Compound; Space group; System; Functional; Remark; Result
Nb2Ru; -; (001) film, about 10 Å thick, with Al for the outermost Nb; HISS; -; density of states within about 0.2 eV of the Fermi level 0.339 states/eV per atom
In2SeS; P63mc; sheet, 1 layer; r2SCAN+D3(BJ); -; cleavage energy 0.26 J/m2
InAgAu2Y3Mg2; #38; (110) surface, t_film = 7.7 Å; optPBE-vdW; doubtful: it includes the strain energy of another functional's geometry; surface energy 1.21 J/m2
NiPt4Co3; #139; neutral Ni-on-Co antisite (Ni_Co) (next to 4 Ni and 8 Pt), 32-atom host supercell; SOGGA; -; "density of states within about 0.4 eV of the Fermi level 1.252 states/eV per atom; spin polarisation near the Fermi level -50.92 %; net spin moment of the cell 30.9 μB; largest spin moment on one atom 1.952 μB"
AlAu3Mn2; #99; neutral Al-site vacancy (V_Al), 24-atom host supercell; GGA-PBEsol; -; "density of states within about 0.4 eV of the Fermi level 0.437 states/eV per atom; spin polarisation near the Fermi level -24.91 %; net spin moment of the cell 32.81 μB; largest spin moment on one atom 4.041 μB"
ordered InAs0.875Sb0.125; #115; Si replacing In (Si_In) (next to 3 As and 1 Sb), on 1 of 16 sublattice sites; r²SCAN; -; substitution energy 1.51 eV
Mn2AuC; R-3m; (11-20) surface, 5.8 Å film; MACE-MPA-0 (machine-learned potential); -; surface energy 1.90 J/m2
ScMgSe2; #160; S replacing Se (S_Se) (site 1 of 2), on 1 of 14 sublattice sites; LDA; doubtful: it includes the strain energy of another functional's geometry; substitution energy -0.60 eV
Ni2Fe3Mn2; #12; (100) surface, t_film = 9.9 Å; SCAN+rVV10; "not the ground state; doubtful: it includes the strain energy of another functional's geometry"; surface energy 2.20 J/m2
AlFe2Ti3; #123; -; r²SCAN; -; density of states within about 0.4 eV of the Fermi level 0.716 states/eV per atom
Pd6Ge2As; #189; (10-10) surface, t_film = 11.9 Å; HSE06; -; calculated band gap 0.00 eV
Cu4PbBa3Te8; #107; -; MACE-MPA-0 (machine-learned potential); doubtful: the cell and its end members may not have kept one structure; energy of mixing from BaCuTe2 and PbCuTe2 in the P4/nmm structure -2.121 meV/atom